At the DFT (r2SCAN) level, schafarzikite-type ZnSb2O4 shows a frequency of the highest phonon mode of 740 cm-1, a ⟨ωph⟩ of 306 cm-1, a Debye temperature θD from the average phonon frequency of 587 K, a largest frequency gap in the phonon band structure of 52 cm-1, a zero-point energy of 56.9 meV atom⁻¹ and an isochoric specific heat capacity (298 K) of 0.377 kJ/(kg K). According to r2SCAN+rVV10, monoclinic AgYTeSe (P2_1) has a frequency of the highest phonon mode of 218 cm-1, an ωLO,max at Γ of 218 cm-1, a ⟨ωph⟩ of 110 cm-1, a Debye temperature θD from the average phonon frequency of 212 K, a largest frequency gap in the phonon band structure of 0 cm-1 and a zero-point energy of 20.5 meV atom⁻¹. According to DFT (r2SCAN), Cu2CoSn3S8 (R-3m) (remark: has imaginary modes; may be too low, without LO-TO splitting) has a frequency of the highest phonon mode of 369 cm-1. According to DFT (r2SCAN), rhombohedral Al2V5C3 (R-3m) has a frequency of the highest phonon mode of 745 cm-1, a ⟨ωph⟩ of 395 cm-1, a Debye temperature θD from the average phonon frequency of 757 K, a largest frequency gap in the phonon band structure of 214 cm-1, a zero-point energy of 73.4 meV atom⁻¹ and an isochoric specific heat capacity (298 K) of 0.532 kJ/(kg K).